Simulation summary

When the (010) surface of Ag2MnCr2S6 in C2/m (10.2 Å film) is calculated with r2SCAN+rVV10, the magnetic moment per atom is 0.82 μ_B/atom. We ran r2SCAN meta-GGA on Ta2RuFe3 in P6_3/mmc, No. 194 and found that its magnetic moment per atom is 1.18 μ_B/atom. We ran rVV10 on V2SnPt2Se10 in Cm and found that its magnetic moment per atom is 0.16 μ_B/atom. We ran r2SCAN meta-GGA on VPt3S3Se5 in Cm, No. 8 and found that its magnetic moment per atom is 0.10 μ_B/atom. We ran r2SCAN meta-GGA on Rh8FeCo in Cmmm and found that its magnetic moment per atom is 0.65 μ_B/atom. We ran r2SCAN meta-GGA on the (010) surface plane of orthorhombic BaVS3 (5.7 Å film) (remark: doubtful: this method may have relaxed the cell to another structure than the given one) and found that its magnetic moment per atom is 0.20 μ_B/atom. We ran r2SCAN meta-GGA on a (100) film of GdVO4 (about 7 Å thick, with S for the outermost O) and found that its magnetic moment per atom is 1.17 μ_B/atom. We ran HSEsol on the (010) surface plane of Fe2Pd7 in Fmmm, No. 69 (11.3 Å film) and found that its magnetic moment per atom is 1.06 μ_B/atom. When CrGe2F6 in P-1, No. 2 is calculated with HISS, the magnetic moment per atom is 0.44 μ_B/atom. When MnPd3Pt2 in C2, No. 5 is calculated with PBEsol+SOC (remark: not the ground state), the magnetic moment per atom is 0.76 μ_B/atom. We ran DFT-LDA on the (001) surface plane of CrRu2 in C2/m, No. 12 (18.1 Å film) and found that its magnetic moment per atom is 0.14 μ_B/atom. When the (100) surface of CrCo5 in C2/m (3.7 Å film) is calculated with DFT (PBEsol) (remark: doubtful), the magnetic moment per atom is 0.98 μ_B/atom. We ran v2-sregTM on Fe3PbGe2 in P6/mmm, No. 191 and found that its magnetic moment per atom is 0.87 μ_B/atom. We ran DFT (PBEsol) on Ti3PdPt2In3 in P-6 and found that its magnetic moment per atom is 0.12 μ_B/atom. When the (110) surface plane of Fe5PtPd4 in P4/mmm, No. 123 (7.6 Å film) is calculated with HSE06 hybrid DFT (remark: doubtful: the run may have ended in a false, metastable or unconverged electronic or spin state), the magnetic moment per atom is 1.85 μ_B/atom. When the (10-10) surface plane of Y2Fe3Al in P6_3/mmc, No. 194 (13.4 Å film) is calculated with DFT-LDA, the magnetic moment per atom is 0.87 μ_B/atom. We ran HSE06 hybrid DFT on LaY2Mn4Sn4 in Immm, No. 71 and found that its magnetic moment per atom is 1.50 μ_B/atom. We ran MGGAC on the (111) surface of Cs2UBr6 in Fm-3m (6.4 Å film) and found that its magnetic moment per atom is 0.22 μ_B/atom. When the (11-20) surface plane of Ni5Cu in P-6m2, No. 187 (3.7 Å film) is calculated with r2SCAN meta-GGA, the magnetic moment per atom is 0.67 μ_B/atom. We ran HSE06 hybrid DFT on a (001) slab of NiAu2 (about 13 Å thick, with Pd for the outermost Au) and found that its magnetic moment per atom is 0.33 μ_B/atom. When the (110) surface plane of MgNbCo2 in P4/mmm, No. 123 (8.6 Å film) is calculated with mBEEF, the magnetic moment per atom is 0.41 μ_B/atom. We ran DFT (PBEsol) on the (10-10) surface of RuCo3 in P-3m1 (6.7 Å film) and found that its magnetic moment per atom is 1.24 μ_B/atom. We ran r2SCAN meta-GGA on CoPt5Cu4 in P4/mmm and found that its magnetic moment per atom is 0.27 μ_B/atom. When a sheet of Mn2CoO6 in P-31m (1 layer) is calculated with r2SCAN+D3(BJ), the magnetic moment per atom is 0.78 μ_B/atom.